With HSE06 on r2SCAN geometries, we obtain for an O atom (bonded to 1 In and 3 Zn; 3.15 Å from the defect) at an O vacancy holding one H (charge +1; as H on metal; the missing O was bonded to 2 In and 2 Zn; nearest metals In at 2.1 Å, Zn at 2.2 Å, In at 2.5 Å, Zn at 2.7 Å and Zn at 2.7 Å) in a-InZnO (In:Zn = 1:3) (remark: such values missed their lab check; a learned potential made the glass) a nuclear quadrupole coupling constant C_Q of ¹⁷O of 3.49 MHz. With rev-vdW-DF2, we obtain for Zn in place of one Si atom 4.5 Å below the Si-terminated hexagonal MoSi2(10-11) surface (remark: this method missed its lab check on pure metals) an energy to replace one silicon atom with zinc using the elemental solids as reservoirs of 0.88 eV.